Simulation summary

compound, space group, theory, absorptive part ε2 of the interband dielectric function averaged from 800 to 2500 nm
Ca6AgZn, I4/mmm, r²SCAN, 20
Sc2Ru5GaSi2, P4/mbm, r²SCAN, 19
V4MoIr5, P4/mmm, r²SCAN, 32
La2IrPdCu, P4/nmm, r²SCAN, 31
Ta4CoAl, P4/mcc, r²SCAN, 39
Sr2PdAuAs2, P-6m2, r²SCAN, 9.1
Sr2PtP3, Fmmm, r²SCAN, 13
BaCu2Ge, Pmmn, r²SCAN, 20
Ir2ZrAl, P4/mmm, r²SCAN, 9.9
HfMoGe, Pnma, r²SCAN, 35
Nb2PtTe6, C2/m, r²SCAN+rVV10, 11
Y5Sn2Ge2, Cmce, r²SCAN, 23
LaIrP, I41md, r²SCAN, 21
Ta3GeB2, P63/mmc, r²SCAN, 25
ScZrRuCu, P4mm, r²SCAN, 22
Ti4N, Cmmm, r²SCAN, 32